Calculated properties

We ran r2SCAN on a Pd dopant on a Pt site (Pd_Pt) in orthorhombic platinum silicide (25% Pd) and found that its DOS within ~0.4 eV of EF is 0.245 states/eV per atom. When a (100) film of K2CdSiTe4 (about 13 Å thick (on the ordered crystal's own axes), with S for the outermost Te) is calculated with HSE12s, the calculated E_gap is 2.41 eV. When a neutral Cd vacancy defect (Vac_Cd) (site 4 of 6) in Cd6Zn2SSe7 (P3m1) (48-atom cell) is calculated with r2SCAN, the average outward displacement of the defect's nearest neighbors is -0.241 Å and the largest displacement magnitude among host-lattice atoms is 0.275 Å. When an Ag dopant on a Mg site (Ag_Mg) in MgYAu2 (P6_3/mmc) (1 in 8) is calculated with r²SCAN+SOC, the substitution energy E_sub is 0.77 eV.